Calculations on TaNbVN3 in P-6m2 (14% unlike-species pairs, P-6m2 ordering) with PET-MAD-S 1.6 (machine-learned potential) yield a transverse sound velocity v_t of the polycrystalline aggregate of 4.779 km s⁻¹ and a Debye temperature (elastic) of 724.8 K. Calculations on Y3AlN4 in Pm with r2SCAN yield a transverse sound velocity v_t of the polycrystalline aggregate of 3.028 km s⁻¹ and a Debye temperature (elastic) of 405.1 K. Calculations on La2Si2O7 in P2_1/m with PBEsol yield a transverse sound velocity v_t of the polycrystalline aggregate of 3.020 km s⁻¹ and a Debye temperature (elastic) of 411.5 K. Calculations on B4P2AsSb in R3m with PBE yield a transverse sound velocity v_t of the polycrystalline aggregate of 5.187 km s⁻¹ and a Debye temperature (elastic) of 705.4 K. With PBE, we obtain for InLi7O4 in C2/m a transverse sound velocity v_t of the polycrystalline aggregate of 2.106 km s⁻¹ and a Debye temperature (elastic) of 299.5 K. Calculations on Ag2InGaTe4 in Ama2 with PET-OMat-S (machine-learned potential) yield a transverse sound velocity v_t of the polycrystalline aggregate of 1.439 km s⁻¹ and a Debye temperature (elastic) of 149.2 K. Calculations on ZrGeO4 in Cmmm with PBEsol yield a transverse sound velocity v_t of the polycrystalline aggregate of 4.348 km s⁻¹ and a Debye temperature (elastic) of 646.5 K. Calculations on SiGe in Pm with r2SCAN yield a transverse sound velocity v_t of the polycrystalline aggregate of 4.003 km s⁻¹ and a Debye temperature (elastic) of 474.3 K. With PBE+U, we obtain for TiSiO4 in Cmmm a transverse sound velocity v_t of the polycrystalline aggregate of 5.880 km s⁻¹ and a Debye temperature (elastic) of 919.7 K. With GFN1-xTB (tight binding), we obtain for B5P3As2 in R3m a transverse sound velocity v_t of the polycrystalline aggregate of 5.792 km s⁻¹ and a Debye temperature (elastic) of 820.2 K. Calculations on Mg2Sb3AsO12 in Cmm2 with PBEsol yield a transverse sound velocity v_t of the polycrystalline aggregate of 4.178 km s⁻¹ and a Debye temperature (elastic) of 624.4 K. With PBE, we obtain for SnZnTe2 in Cm a transverse sound velocity v_t of the polycrystalline aggregate of 1.594 km s⁻¹ and a Debye temperature (elastic) of 171.0 K.